Calculated properties

| compound | symmetry | theory | result |
|---|---|---|---|
| Cl8 Fe2 Li3 | C2/m | r2SCAN+U | enthalpy of formation -1.5 eV/atom |
| Eu3 Ge13 Os4 | Pm-3n | DFT (r2SCAN) | NN Os–Ge separation 2.50 Å; shortest Ge–Ge distance 2.65 Å; NN Eu–Os separation 3.23 Å |
| Li2 Mn1 S2 | Ibam | DFT (r2SCAN) | electron effective mass along c 1.5 m_0; electron effective mass along [100] 1.6 m_0; conduction-band effective mass along b 19 m_0 |
| I6 Rb1 Ta1 | F-43m | hybrid DFT (HSE06) | computed VBM–CBM gap 1.6 eV |
| Tl2Mn(SeO4)2·6H2O | P21/c | r2SCAN+U | Pugh's ratio B/G 3.07; longitudinal elastic wave velocity (v$_{l}$) 3.00 km s⁻¹; S-wave velocity V$_{S}$ 1.43 km s⁻¹; average acoustic velocity 1.61 km s⁻¹; Debye temperature θ$_{D}$ 211 K; amorphous limit of the lattice thermal conductivity 0.63 W/mK |
| As4 Co3 La2 Pd1 | P-4m2 | DFT (r2SCAN) | principal EFG component V$_{zz}$ at the La site -0.52 ×10²¹ V/m²; EFG asymmetry parameter η at the La site 0.43; absolute value of eQV_zz/h at the lanthanum nucleus 2.59 MHz; highest La NQR frequency 0.545 MHz |
| Ag1 Au1 F7 | Pnma | DFT (r2SCAN) | dE_g/dP 21.3 meV/GPa; computed V(dE_g/dV) -0.57 eV; computed volume deformation potential of the minimum direct band gap -0.80 eV; d(log moment)/d(log volume) -0.73; bulk modulus −V(∂P/∂V) 26.9 GPa |
| Rh4 Sn1 Y5 | P4/mmm | DFT (r2SCAN) | volume-normalized absorption cross section of a small nanosphere in water (400–700 nm) 20 μm²/μm³; volume-normalized absorption cross section of a small nanosphere in water (700–1350 nm) 5.9 μm²/μm³ |